Calculated properties

B + In system (two neutral atoms in free space), lowest-energy electronic solution found, vs. two non-interacting atoms / scalar-relativistic PBE0 (remark: not checked against measurements) / E_int at R = 1.5 Å 4.449 eV / E_int at R = 1.6 Å 2.158 eV / E_int at R = 1.8 Å -0.434 eV / E_int at R = 2 Å -1.458 eV
Si + Ag system (two neutral atoms in free space), lowest-energy electronic solution found, vs. two non-interacting atoms / scalar-relativistic ωB97M-V (remark: not checked against measurements) / E_int at R = 1.8 Å 0.983 eV / E_int at R = 2 Å -0.955 eV / E_int at R = 2.2 Å -1.685 eV
an isolated pair of neutral Ag and Au atoms, lowest electronic state found, relative to the separate atoms / scalar-relativistic Hartree-Fock (remark: not checked against measurements) / E_int at R = 0.9 Å 467.7 eV / E_int at R = 1 Å 297.9 eV / E_int at R = 1.1 Å 193.4 eV / E_int at R = 1.2 Å 127.1 eV / E_int at R = 1.3 Å 84.35 eV / E_int at R = 1.4 Å 56.45 eV
Si + Hg system (two neutral atoms in free space), lowest-energy electronic solution found, vs. two non-interacting atoms / scalar-relativistic r2SCAN (remark: not checked against measurements) / E_int at R = 2 Å 0.543 eV / E_int at R = 2.2 Å -0.477 eV / E_int at R = 2.4 Å -0.772 eV